Computed values

Compound	System	Theory	Remark	Stable charge q between the valence and conduction band edges of a-InGaZnO4 [e]
near-interface oxygen vacancy in a-SiO2/a-InGaZnO4	0.3 Å into the amorphous SiO2 from interface 1	HSE06 hybrid DFT	one site in one model; shallow levels aren't counted; a nearby site is lower; a lower state of another sort isn't counted	2